Simulation summary

Task: estimate the r2SCAN+rVV10 result for Al2Te3 in R-3c, rhombohedral.
Answer: formation enthalpy -0.43 eV atom⁻¹
Experiment gives Al2Te3 (phase not stated) a formation enthalpy of -78 kcal/mol (298 K, combustion microbomb calorimetry).

Task: estimate the DFT (r2SCAN) result for PdRh2Se4 in Fd-3m, cubic.
Answer: formation enthalpy -0.47 eV atom⁻¹

Task: estimate the DFT (r2SCAN) result for B2Ni5Zr in C2/m, monoclinic.
Answer: formation enthalpy -0.30 eV atom⁻¹

Task: estimate the DFT (r2SCAN) result for B2O6Zn3 in P-1, triclinic.
Answer: formation enthalpy -2.08 eV atom⁻¹